Simulation summary

r2SCAN + spin-orbit coupling gives electrons in Bi(SO4)F [C2/m] a Seebeck coefficient at 300 K (doping 1e+18 per cm³) of -576 μV/K, a Seebeck coefficient at 300 K (doping 1e+19 per cm³) of -378 μV/K, a Seebeck coefficient at 300 K (doping 1e+20 per cm³) of -190 μV/K and a Seebeck coefficient at 300 K (doping 1e+21 per cm³) of -55 μV/K.